Calculated properties

At the DFT (PBEsol) level, BeCd<sub>4</sub>Te<sub>5</sub> [I-4] shows an elastic stiffness constant C<sub>13</sub> of 37.41 GPa, an elastic stiffness constant C<sub>33</sub> of 60.50 GPa, an elastic stiffness constant C<sub>44</sub> of 23.71 GPa, an isotropic Poisson ratio (VRH) of 0.327, an isotropic aggregate V<sub>P</sub> of 3.413 km s⁻¹ and an isotropic aggregate V<sub>S</sub> of 1.730 km s⁻¹.
According to r2SCAN meta-GGA, Bi<sub>5</sub>SnS<sub>5</sub> [C2/m] has an enthalpy of formation of -0.13 eV per atom.